| compound | space group | case | method | volume [Å³/atom] |
|---|---|---|---|---|
| Y2Re4SiGeC2 | Amm2 | +1.6% biaxial strain in the (001) plane | DFT-PBE | 16 |